Calculated properties

SrGeSe2 [P21/c] was studied in r²SCAN, where its ε∞ (r2SCAN) equals 6.81.
Sr2OsH6 [#225] was studied in r²SCAN, where its ε∞ (r2SCAN) equals 3.98.